binary-encounter-Bethe (BEB) theory on Hartree-Fock orbitals with an ωB97M-V threshold predicts that gaseous Rh(C4H6) (name: (butadiene)rhodium) (remark: not checked against measurements; Hartree-Fock's electronic state may differ from DFT's) has a total electron-impact ionization cross section at 8 eV of 0.301 Å², a total electron-impact ionization cross section at 10 eV of 0.915 Å², a total electron-impact ionization cross section at 12 eV of 1.90 Å², a total electron-impact ionization cross section at 15 eV of 3.76 Å², a total electron-impact ionization cross section at 20 eV of 7.02 Å² and a total electron-impact ionization cross section at 30 eV of 11.6 Å². rev-vdW-DF2 on r2SCAN+rVV10 geometries predicts that single Bi atom on free-standing monolayer 1H-WS2 with a single W vacancy (remark: not checked against measurements; a trap on the path costs more to leave; leaving the opening costs more) has a barrier to pass through the sheet from where it lands of 1.41 eV. optB88-vdW//rev-vdW-DF2 gives NH2NH adsorbed on Ru(0001) precovered with 0.6 cymene per nm² (1.59 nm² cell, cymene: p-cymene) (remark: the same calculation in rev-vdW-DF2 missed its lab check on clean surfaces) a formation energy (against NH3(g) and H2(g)) of 0.23 eV. r2SCAN meta-GGA gives an In atom (bonded to 6 O; 3.63 Å from the defect) at an O vacancy holding one H (charge -1; as H on metal; the missing O was bonded to 1 In and 3 Ga; nearest metals Ga at 2.0 Å, Ga at 2.2 Å, Ga at 2.5 Å, In at 2.5 Å and In at 2.9 Å) in am-InGaZnO4 (remark: such values missed their lab check, which had only other elements; a learned potential made the glass; metals trap two of the electrons, and in HSE06 such forms are almost never as stable as charge +1) a quadrupole coupling C_Q of ¹¹⁵In of 228 MHz and a field-gradient asymmetry η of 0.47. r2SCAN ΔSCF on r2SCAN+rVV10 geometries gives a C atom (in C3H7Cl2Si; bonded to 2 H, C and Si) of the adsorbed product of the step O-H* + Si(nPr)Cl3 → O-Si(nPr)Cl2* + HCl on hydroxylated α-Al2O3(0001), with 15.3 bridging OH per nm² (coverage 0.73 per nm²) (remark: its lab check passed, but had no case like this; the product may have lower forms) a core-level C 1s binding energy (from the vacuum level of the adsorbate-free surface, calibrated to one measured line) of 288.38 eV. transition-state theory on rev-vdW-DF2//r2SCAN+rVV10 gives the reaction O-H* + MoCl5 → O-MoCl4* + HCl at a full inhibitor layer of aniline (bound by aniline + OH* → C6H6N* + H2O; 2.7 per nm²) on native oxide of molybdenum, modeled as amorphous MoO3 with 4.1 OH per nm² (10 Pa gas pressure, 1.46 nm² cell) (remark: not checked against measurements; a higher saddle may lie on the way; a structure isn't fully relaxed; from a constrained structure, not a true saddle; one patch of a glass that a learned potential made; with estimated vibrations) a Arrhenius activation energy of the reaction from the adsorbed state (400 °C) of 0.63 eV, a log10 of the rate constant of the reaction from the adsorbed state in s⁻¹ (400 °C) of 8.5, a log10 of the reverse rate constant in s⁻¹ (400 °C) of 9.2 and a log10 of the reaction probability per collision (400 °C) of -2.2. r2SCAN on r2SCAN+rVV10 geometries predicts that a Co atom (bonded to 7 C, and to 2 Ir of the surface) of intact adsorbed CoCp(CO)2 on p(2×2)-O/Ir(111) (0.25 ML, fcc hollow) (at a coverage of 0.98/nm²) (remark: partly dissociated, with a bond stretched by over 18%; at best metastable, as a reacted form is lower; a bond of the surface opens) has a Bader charge of Co (ground state) of 0.59 e, a Bader charge of Co (with the core hole, counting its charge) of 0.44 e and an adsorbate's gain of Bader electrons with the core hole (which overstates the charge transfer) of 1.02. RPBE predicts that tungsten silicide (WSi2) [I4/mmm] (C11b crystal, stretched equibiaxially in the (100) plane, thickness unconstrained) (remark: past the first instability in r2SCAN) has a mean in-plane true stress (at 10% biaxial strain) of 28.0 GPa, a mean in-plane true stress (at 11.2% biaxial strain) of 28.6 GPa, a mean in-plane true stress (at 12% biaxial strain) of 28.5 GPa, a mean in-plane true stress (at 12.5% biaxial strain) of 28.0 GPa, a mean in-plane true stress (at 13% biaxial strain) of 26.9 GPa and a mean in-plane true stress (at 14% biaxial strain) of 22.5 GPa. ωB97M-V//ωB97X-D3(BJ) gives gaseous MoCl(PMe3)2 (name: chlorobis(trimethylphosphine)molybdenum) an electronic energy of the sextet relative to the quartet of 0.20 eV and an electronic energy of the doublet relative to the quartet of 0.58 eV. scalar-relativistic PBE0 predicts that a pair of neutral Al and Hf atoms in vacuum (lowest state found, classical two-body scattering using the repulsive portion of V(R), COM collision energy) (remark: not checked against measurements) has a momentum-transfer cross section (at 100 eV) of 3.92 Å², a momentum-transfer cross section (at 300 eV) of 2.32 Å², a momentum-transfer cross section (at 1000 eV) of 1.18 Å² and a momentum-transfer cross section (at 3000 eV) of 0.596 Å². HSE06 hybrid DFT gives charge-compensated Y/Si co-doped polar orthorhombic HfO2 (Pca2_1) with Y on 6.25% and Si on 3.12% of cation sites and vacancies on 1.56% of O sites (cell and ions relaxed to zero stress, single Hf29Y2SiO63 SQS cell) (remark: not checked against measurements) a Hill bulk modulus of 200 GPa and a Hill shear modulus of 100 GPa. r2SCAN+rVV10 on rescaled rev-vdW-DF2 geometries gives C in place of one Si atom in the top plane of the Si-terminated MnP-type RhSi(011) surface (axes b < a < c) (remark: the same calculation in rev-vdW-DF2 missed its lab check on pure metals) a substitution energy (C taken from gaseous CH4 minus 2 H2, Si returned to solid Si) of 4.47 eV and a segregation energy (from the like site 4.2 Å deep, negative if this site is favored) of -0.81 eV. ωB97M-V//PBE0-D3(BJ) predicts that the gas-phase reaction Hf(OtBu)4 → Hf(OH)(OtBu)3 + Me2C=CH2 (remark: not checked against measurements) has a reaction enthalpy at 298 K of 72.7 kJ/mol, a Gibbs energy of reaction at 298 K and 1 bar of 20 kJ/mol, a Gibbs energy of reaction at 500 K and 1 bar of -19 kJ/mol and a Gibbs energy of reaction at 700 K and 1 bar of -58 kJ/mol. PBE0-D3(BJ) gives the gas-phase reaction PH2(tBu) + HF → PH(tBu)F + H2 a reaction enthalpy at 298 K of -5.2 kJ/mol and a reaction entropy at 298 K and 1 bar of -17 J/(mol K). binary-encounter-Bethe (BEB) theory on Hartree-Fock orbitals with an ωB97M-V threshold gives gaseous Ir(cod) (name: (1,5-cyclooctadiene)iridium) (remark: not checked against measurements; Hartree-Fock's electronic state may differ from DFT's) a peak total electron-impact ionization cross section of 26.8 Å² and an electron energy at the peak of the ionization cross section of 72 eV. DFT (PBEsol) predicts that niobium ruthenium boride (Nb3Ru5B2) [P4/mbm] (cell and coordinates from the r²SCAN meta-GGA) has a ballistic conductance per area (across the (001) plane) of 0.397 ×10¹⁵ S/m², a ballistic conductance per area (across the (100) plane) of 0.110 ×10¹⁵ S/m², a ballistic conductance per area (across the (110) plane) of 0.109 ×10¹⁵ S/m², a ballistic conductance per area (across the (101) plane) of 0.384 ×10¹⁵ S/m² and a ballistic conductance per area (across the (111) plane) of 0.371 ×10¹⁵ S/m². LAK on r2SCAN geometries gives an O atom (bonded to 1 In and 2 Ga; to 1 In and 1 Ga without the defect; 2.62 Å from the defect) at interstitial H (charge -1; as H on metal; nearest metals Ga at 1.6 Å, Ga at 2.5 Å, In at 2.7 Å, Ga at 2.9 Å and Ga at 3.4 Å) in amorphous In-Ga-Zn oxide (In:Ga:Zn = 1:4:1) (remark: such values missed their lab check; a learned potential made the glass; usually not the lowest form at this charge) a quadrupole coupling C_Q of ¹⁷O of 3.93 MHz. r2SCAN meta-GGA predicts that Fe incorporated on the Si sublattice (Fe_Si) in titanium silicide (TiSi2) [Fddd] has a Bader charge of Fe of -0.10 e, a magnetic moment of Fe of 2.71 μB, a relaxation volume of 2.3 Å³, a shortest Fe-Si distance of 2.53 Å and a shortest Fe-Ti distance of 2.58 Å. RPBE ΔSCF on r2SCAN+rVV10 geometries gives a C atom (in C5MoO5; bonded to O and Mo, and to 3 W of the surface; C-O 1.31 Å, C-Mo 2.17 Å, C-surface W 2.20 to 2.32 Å) of the adsorbed product of the step Mo(CO)6 → Mo(CO)5* + CO* on bare W(110) (coverage 0.88 per nm²) (remark: its lab check passed, but had no case like this; the product may have lower forms) a core-level C 1s binding energy (from the Fermi level, calibrated to one measured line) of 284.62 eV. PBEsol on HSE06 geometries predicts that Mo incorporated on the Hf sublattice (Mo_Hf) in monoclinic HfO2 [P21/c] (charge 0, spin 1, about C1 symmetry, nucleus: Hf with 7 O at 2.05 to 2.25 Å, 3.42 Å from the atom with the most spin) (remark: hardly checked against measurements for such a metal; the isotropic part lacks core polarization) has an isotropic ¹⁷⁷Hf hyperfine coupling a of 8.68 MHz and an axial ¹⁷⁷Hf hyperfine coupling b (A∥ = a + 2b) of 0.35 MHz. PBEsol on r2SCAN+rVV10 geometries gives wurtzite GaN(0001) sandwiched between short-circuited Mo-terminated MoN(0001) electrodes (8 cation planes thick, NiAs-type MoN strained to fit the film, single domain) (remark: not checked against measurements; an interface reacted; carriers spilled into the film in r2SCAN+rVV10, so barriers and fields reflect a pinned band edge, not the interface) an out-of-plane electric field in the film (negative if it opposes the polarization) of 2.9 MV/cm. r2SCAN+rVV10 predicts that Lu,Nb-codoped polar orthorhombic ZrO2 (Pca2₁) with 6.25% Lu and 6.25% Nb on the cation sites (fully relaxed (zero stress), one Zr28Lu2Nb2O64 SQS realization, single ferroelectric domain, Voigt axes 1 ∥ long lattice vector and 3 ∥ P counted from fluorite) (remark: not checked against measurements) has a piezoelectric constant d33 of -2.6 pm/V, a piezoelectric constant d31 of -3.1 pm/V, a piezoelectric constant d32 of -3.1 pm/V, a piezoelectric constant d15 of -3.1 pm/V, a piezoelectric constant d24 of 9.1 pm/V and a piezoelectric constant d33,f of a clamped film (along c) of -4.55 pm/V. HISS predicts that a Si dangling bond (backed by three Si, a centre of the Pb family) near the interface of SiO2 on Si(001) (model 2) (1.2 Å into the Si from interface 2, total charge 0, reaction: Si-H + HF → Si-F + H2) (remark: one path at one site in one model; not checked against measurements) has an energy of the initial state relative to the neutral passivated site alone and HF in the gas of 0.07 eV and a reaction energy from separated reactants to separated products of -0.62 eV. r2SCAN+rVV10 gives the reaction Si-O + HBr → Si-Br + H-O of one molecule with one Si-O bond in porous organosilicate glass (SiCOH) with two methyl groups to three Si (modelled as Si27C18O45H54) (at one 1.62 Å bond picked as typical, with the attacked Si bonded to 4 O, and the leaving O to 2 Si at an angle of 141° to the bond) (remark: this method missed its lab check on reaction energies; the glass is a bond-switching model) a free energy of reaction (each gas at 1 bar, 25 °C) of 0.66 eV, a free energy of reaction (each gas at 1 bar, 400 °C) of 1.22 eV and a free energy of reaction (each gas at 1 bar, 900 °C) of 1.93 eV. r2SCAN on r2SCAN+rVV10 geometries gives an O atom (in C4H12NO3Si; bonded to 2 O) of the adsorbed product of the step O-SiMe2(NMe2)* + O3 → O-SiMe(NMe2)(CH2-OOOH)* (earlier: SiMe2(NMe2)2 binds at O-H and loses NMe2 as HNMe2) on α-cristobalite SiO2(101) with 4.9 single silanols per nm² (coverage 0.61 per nm²) (remark: the product may have lower forms; less sure, as electrons probably drifted into a level that the hole pulls down) a Bader charge of O (with the core hole, counting its charge) of 0.01 e and an adsorbate's gain of Bader electrons with the core hole (which overstates the charge transfer) of 0.10. LAK on r2SCAN geometries predicts that an O atom (neighbours Zn at 2.06 Å (which has 4 O), In at 2.11 Å (5 O), In at 2.25 Å (6 O), In at 2.33 Å (6 O), Zn at 2.50 Å (5 O); H at 2.30 Å; 2.3 Å from the defect) at interstitial H (charge 0; as H on metal; nearest metals Zn at 1.7 Å, Zn at 1.8 Å, Zn at 2.8 Å, Zn at 2.9 Å and In at 2.9 Å) in amorphous InZnO_x (In/Zn = 1/3) (remark: a learned potential made the glass; the structure isn't a minimum in HSE06; this form is never the stable one in HSE06) has a net s spin on the atom (in its PAW sphere) of 0.005 electrons and a net p spin on the atom (in its PAW sphere) of 0.094 electrons. r2SCAN-D4//ωB97X-D3(BJ) predicts that the gas-phase EI fragmentation NiCl2(OH2) + e⁻ → [NiCl(OH2)]⁺ + Cl + 2e⁻ (remark: not checked against measurements; an electronic state is unsure) has a thermochemical threshold energy at 0 K of 11.44 eV. RPBE//r2SCAN+rVV10 gives the reaction SiCl4(g) → SiCl3* + Cl* (dissociative adsorption; SiCl3 goes to the Ge atom and Cl to the Si atom) at the two atoms of one dimer (bare Si and bare Ge) on Si(001)-(2×1):H surface, apart from the reacting sites (2.36 nm² surface cell) (remark: r2SCAN+rVV10 missed its lab check on barriers) an activation barrier (from the adsorbed state) of 0.52 eV, a transition-state energy (relative to the separated reactants) of 0.72 eV, a reverse barrier of 1.96 eV and an overall barrier (largest rise from any state to a later one) of 0.72 eV. HSE06 hybrid DFT gives a V_O+2H complex in a-InZnO (In:Zn = 1:2) (remark: a learned potential made the glass; not checked against measurements; the RPA puts such levels lower in energy) a standard deviation over sites of the transition level (+2/0) of 0.17 eV and a standard deviation over sites of the transition level (+2/0, after any downhill hop at each charge) of 0.17 eV. PBE0-D3(BJ)//ωB97X-D3(BJ) gives the gas-phase reaction HN(CH3)2 + SiCl(OSiH3)3 → HCl + Si(OSiH3)3(N(CH3)2) (second reactant: a molecular model of a chloride; surface modeled: silica) (remark: not checked against measurements) a reaction enthalpy at 298 K of 27.2 kJ/mol. RPBE ΔSCF on r2SCAN+rVV10 geometries predicts that a C atom (in C3H9Si; bonded to 3 H and Si; one of 3 alike) of the adsorbed product of the step N-H* + SiMe3(NMe2) → N-SiMe3* + HNMe2 on NH-terminated TiN(111) (1 ML of NH on the sites of the next N layer) (at a coverage of 1.08/nm²) (remark: not checked against measurements; an idealized termination; the product may have lower forms; the hole is probably overscreened in this small cell) has a core-level C 1s binding-energy shift (relative to C bonded to 3 H and Si in gaseous SiMe3(NMe2), after adding the adsorbate-free surface's work function) of -2.35 eV. r2SCAN-D4//ωB97X-D3(BJ) predicts that the gas-phase dissociative ionization e⁻ + Ir(C5Me5)(cod) → Ir(C5Me5)⁺ + cod + 2 e⁻ (cod: 1,5-cyclooctadiene) (remark: not checked against measurements) has a thermochemical threshold energy at 0 K of 10.84 eV.